Calculated properties

Within PBEsol on HSE06 geometries, the Y_{Hf}–C_{O} pair in baddeleyite-type HfO2 (charge +2, spin 1/2, on the O site with 3 Hf at a mean 2.08 Å, about C1 symmetry, nucleus: O with 1 C at 1.41 Å and 3 Hf at 2.22 to 2.52 Å, 1.41 Å from the atom with the most spin) is found to have an isotropic ¹⁷O hyperfine coupling a of -3.51 MHz, an axial ¹⁷O hyperfine coupling b (A∥ = a + 2b) of -14.0 MHz, a quadrupole coupling eQVzz/h of ¹⁷O of -7.13 MHz and a net spin on the atom (in its Voronoi cell) of 0.092 electrons.
A surface N atom (bonded to 2 Si, and to Si of the adsorbate; 0.2 Å below the adsorbate-free surface's top heavy atom) beside reacted SiH2(NHtBu)2 (split into C8H19N2Si (on N and Si), H (on Si) and 2 × H (on N)) on bare β-Si3N4(0001) (coverage 0.67 per nm²) was studied in PBEsol ΔSCF on r2SCAN+rVV10 geometries (remark: its lab check passed, but had no case like this; the surface is metastable, as it has a lower form; other products may be lower), where its core-level N 1s binding energy (from the vacuum level of the adsorbate-free surface, calibrated to one measured line) equals 402.80 eV and its core-level N 1s binding-energy shift (relative to the substrate's own line) equals -0.01 eV.
A Si atom (bonded to 3 O at 1.61 to 1.63 Å and 1 Si at 2.41 Å; 1.2 Å from the defect's centre; 4.6 Å into the amorphous SiO2 from the interface) at an O vacancy (charge 0; 4.3 Å into the amorphous SiO2 from the interface) in a stack of GaN(1-100)–SiO2 interface structure was studied in HSE06 ΔSCF (remark: atoms' shifts narrowly missed their lab check; one small model of the interface; the frozen core made Si's shifts 12% too large in test molecules), where its core-level Si 2p binding-energy shift (relative to the same atom without the defect) equals -0.73 eV.
gaseous Nb(O)Et3 (name: triethyloxoniobium) was studied in binary-encounter-Bethe (BEB) theory on Hartree-Fock orbitals with an ωB97M-V threshold (remark: not checked against measurements), where its total electron-impact ionization cross section at 70 eV equals 22.7 Å², its total electron-impact ionization cross section at 100 eV equals 22.2 Å², its total electron-impact ionization cross section at 200 eV equals 17.7 Å², its total electron-impact ionization cross section at 500 eV equals 10.4 Å² and its total electron-impact ionization cross section at 1000 eV equals 6.33 Å².
Within binary-encounter-Bethe (BEB) theory on Hartree-Fock orbitals with an ωB97M-V threshold, gaseous NbF5(py) (name: pentafluoro(pyridine)niobium) (remark: not checked against measurements) is found to have an electron-impact ionization rate coefficient (Maxwellian electrons, kT = 2 eV) of 1.4e-16 m³/s, an electron-impact ionization rate coefficient (Maxwellian electrons, kT = 3 eV) of 1.4e-15 m³/s, an electron-impact ionization rate coefficient (Maxwellian electrons, kT = 5 eV) of 1.2e-14 m³/s and an electron-impact ionization rate coefficient (Maxwellian electrons, kT = 10 eV) of 8.4e-14 m³/s.
Within LAK on r2SCAN geometries, a Zn atom (bonded to 3 O and 1 H; to 4 O without the defect; 1.74 Å from the defect) at an O vacancy holding one H (charge +1; as H on metal; the missing O was bonded to 1 Ga and 3 Zn; nearest metals Zn at 1.7 Å, Zn at 2.1 Å, Ga at 2.7 Å, Zn at 2.7 Å and Ga at 3.5 Å) in a-In–Ga–Zn–O with cation ratio In:Ga:Zn = 1:3:6 (remark: such values missed their lab check; a learned potential made the glass) is found to have a quadrupole coupling C_Q of ⁶⁷Zn of -16.0 MHz.
The point defect I_{As} in In3AlAs4 (P-43m) (ordered alloy) was studied in DD-RSH-CAM, where its highest stable charge equals 2 e and its lowest stable charge equals 0.00 e.
The point defect Ir_{Al} in alpha-Al2O3 (charge -2, spin 1, about C3 symmetry, nucleus: Ir with 6 O at 2.13 to 2.32 Å, part of the defect and with the most spin) was studied in HSE (remark: transition-metal guests' couplings missed their lab check; this charge is never the stable one; the orbital term is left out, and may be large; the isotropic part lacks core polarization; in a test radical the isotropic part was over 25% off the all-electron value), where its axial ¹⁹³Ir hyperfine coupling b (A∥ = a + 2b) equals -2.51 MHz.
Within r2SCAN+rVV10//rev-vdW-DF2, the dissociation of adsorbed Mo(NH3)P(PF3)3 into adsorbed Mo(NH3)(PF3)3 and P on Mo/N-terminated β-Mo2N(001) (remark: this method puts whole depositions too far uphill) is found to have a reaction energy (each species adsorbed separately) of -0.49 eV.
Within GGA-PBEsol, PtAl2 (Fm-3m) (fluorite-type structure, in compression along [100], other stresses relaxed) (remark: past the first instability in r2SCAN) is found to have a true compressive stress (at 12% compressive strain) of 18.9 GPa, a true compressive stress (at 14% compressive strain) of 24.1 GPa, a true compressive stress (at 16% compressive strain) of 29.9 GPa, a true compressive stress (at 18% compressive strain) of 36.0 GPa, a true compressive stress (at 20% compressive strain) of 43.2 GPa and a true compressive stress (at 22% compressive strain) of 52.1 GPa.
Bi migration by the vacancy mechanism in Rh (Fm-3m) (on Rh's site, paired with a vacancy of Rh) was studied in optB86b-vdW on r2SCAN geometries (remark: the same calculation in r2SCAN missed its lab check on differences between solutes), where its activation energy of diffusion with equilibrium vacancies equals 3.35 eV and its activation energy of diffusion at a fixed vacancy concentration equals 1.31 eV.
Within r2SCAN+rVV10, SF6 on rutile SnO2(110) with a fluorinated surface of 4.7 terminal and 4.7 bridging F per nm² (molecularly adsorbed at 0.78 per nm²) is found to have a net Bader charge on the adsorbate of 0.00 e and a vacuum level shift on adsorption of -0.16 eV.